Calculated properties

| compound | symmetry | case | theory | remark | anisotropic ¹⁸⁷Re hyperfine constant b (A∥ = a + 2b) [MHz] |
|---|---|---|---|---|---|
| beta-Si3N4 | P6_3/m | Re_{Si} defect, charge +1, spin 1, about Cs symmetry, nucleus: Re with 4 N at 1.85 to 1.94 Å, part of the defect and with the most spin | DD-PBE0 on HSE06 geometries | transition-metal guests' couplings missed their lab check; the orbital term is left out, and may be large | 72.3 |